{"compound": "amorphous-phase InGaZnO4", "system": "In atom (bonded to 7 O; 3.87 Å from the defect) at an O vacancy holding one H (charge -1; as H on metal; the missing O was bonded to 2 In and 1 Zn; nearest metals In at 2.0 Å, In at 2.1 Å, Zn at 2.4 Å, Ga at 2.8 Å and Ga at 2.9 Å)", "method": "LAK on r2SCAN geometries", "remark": "such values missed their lab check, which had only other elements; a learned potential made the glass; metals trap two of the electrons, and in HSE06 such forms are almost never as stable as charge +1", "quadrupole coupling constant C_Q of ¹¹⁵In [MHz]": 267}
{"compound": "non-crystalline In–Ga–Zn oxide with [In]:[Ga]:[Zn] = 2:1:1", "system": "In atom (with a share of the trapped electrons; neighbours O at 2.07, 2.11 and 2.20 Å; nearest metal Zn at 2.63 Å; 4.41 Å from the defect) at interstitial H (charge -1; as a hydroxyl; nearest metals In at 2.5 Å, Zn at 2.6 Å, Ga at 2.6 Å, In at 2.6 Å and In at 3.0 Å)", "method": "DFT (r2SCAN)", "remark": "such values missed their lab check, which had only other elements; a learned potential made the glass; it may ionize in a larger cell; metals trap two of the electrons, and in HSE06 such forms are almost never as stable as charge +1; includes a lasting rearrangement of the glass; the sign means little, as η is near 1", "quadrupole coupling constant C_Q of ¹¹⁵In [MHz]": 225, "EFG tensor asymmetry": 0.99}
{"compound": "non-crystalline In–Ga–Zn oxide with [In]:[Ga]:[Zn] = 3:1:2", "system": "In atom (bonded to 6 O at 2.12 to 2.26 Å), defect-free, quenched sample 2", "method": "DFT (r2SCAN)", "remark": "such values missed their lab check, which had only other elements; a learned potential made the glass", "quadrupole coupling constant C_Q of ¹¹⁵In [MHz]": 115, "EFG tensor asymmetry": 0.78}